[SevenNet-0 (machine-learned potential)] TaSiC2 (R3m, #160): formation energy per atom = -0.13 eV/atom
[GGA-PBEsol] Na2InI3 (Immm, #71): formation energy per atom = -1.12 eV/atom
[GGA-PBEsol] Cu2CdSiTe2S2 (Fmm2, #42): formation energy per atom = -0.29 eV/atom
[DFT-LDA] MoRuIrO6 (P3m1, #156) (remark: doubtful: it includes the strain energy of another functional's geometry): formation energy per atom = -1.44 eV/atom
[GGA-PBEsol] Ca2OTe (P4/nmm): formation energy per atom = -2.34 eV/atom
[DFT-LDA] MnSF (P3m1, #156) (remark: not the ground state; doubtful: it includes the strain energy of another functional's geometry): formation energy per atom = -1.21 eV/atom
[r²SCAN] MgCd2Se3 (P63mc, #186): formation energy per atom = -1.00 eV/atom
[RPA@r2SCAN] Ir2InCd (P4/mmm, #123): formation energy per atom = -0.01 eV/atom
[optB88-vdW] SrZrGe2O7 (C2, #5) (remark: doubtful: it includes the strain energy of another functional's geometry): formation energy per atom = -2.59 eV/atom
[TM] Sc2InO (R-3m, #166): formation energy per atom = -1.76 eV/atom
[HSE] Cd3Sn2SeTe4 (I4mm, #107): formation energy per atom = -0.37 eV/atom
[HSE] LaPtPdAu (Pmmm, #47) (remark: doubtful: it includes the strain energy of another functional's geometry): formation energy per atom = -0.86 eV/atom
[r²SCAN] LuHf2Ir3Co3In3 (Imm2) (remark: not the ground state): formation energy per atom = -0.53 eV/atom
[r2SCAN+SOC] Sc2Zn4AlGa3 (C222): formation energy per atom = -0.33 eV/atom
[MS2] In2AlSb3 (I-4m2) (remark: doubtful: it includes the strain energy of another functional's geometry): formation energy per atom = -0.12 eV/atom
[DFT-LDA] GaTaO4 (C2/m, #12) (remark: doubtful: it includes the strain energy of another functional's geometry): formation energy per atom = -2.77 eV/atom
[r2SCAN+SOC] NbRh (P21/m, #11): formation energy per atom = -0.45 eV/atom
[r2SCAN+D3(BJ)] MgSc2GeN4 (I-42m, #121): formation energy per atom = -1.27 eV/atom
[DFT-LDA] In2SiO (I-42d) (remark: doubtful: it includes the strain energy of another functional's geometry): formation energy per atom = -0.50 eV/atom
[r2SCAN+D3(BJ)] BaSbAs (P3m1, #156): formation energy per atom = -0.86 eV/atom
[GGA-PBEsol] BaAlGaPo4 (I222, #23): formation energy per atom = -0.57 eV/atom
[SOGGA] SrLaPt2P2 (P-3m1, #164): formation energy per atom = -1.25 eV/atom
[r²SCAN] CsAg2TlCl4 (P2/m, #10): formation energy per atom = -1.13 eV/atom
[MACE-MPA-0 (machine-learned potential)] Mg2Zn3HgO6 (C2, #5): formation energy per atom = -1.64 eV/atom